Calculated properties

At the DFT (r2SCAN) level, Ni₂CuSi (Fm-3m, no. 225) shows a volumetric mass density of 8.09 g cm⁻³, a decomposition energy ΔEd (compound minus competing phases) of 65 meV/atom, an energy of cohesion of 4.80 eV atom⁻¹ and a Fermi-level density of states of 0.49 per eV per atom. According to r2SCAN+U, Ni₉O₁₀ (Pmmm, no. 47) has a volume of 9.4 A^3/atom. At the r2SCAN+rVV10 level, Tl₂TeSe₄ (Cmcm, no. 63) shows a ΔHf of -0.22 eV atom⁻¹. At the PBE0 level, rubidium hexafluoroantimonate (RbSbF₆) (R-3, no. 148) shows a ΔHf of -2.67 eV atom⁻¹. At the r2SCAN+rVV10 level, BiCuSCl₂ (Cmcm, no. 63) shows a total magnetic moment per atom of 0.00 μB per atom. According to r2SCAN+U+rVV10, CoCr₂Br₆ (Pnn2, no. 34) has a maximum local magnetic moment of 3.58 μB, a saturation magnetization of 0.26 T and an energy change from FM to the most stable non-FM ordering of -19.5 meV per magnetic atom. According to r2SCAN+rVV10, boron oxyfluoride (BOF) (Cmc2₁, no. 36) has a ΔHf of -2.75 eV atom⁻¹. Measurements on B3O3F3 (phase not stated) find a formation enthalpy of -2454 kJ/mol (298.15 K, solution calorimetry). At the r2SCAN+rVV10 level, MnSnO₄ (P2/c, no. 13) shows a volume of 10.3 A^3/atom.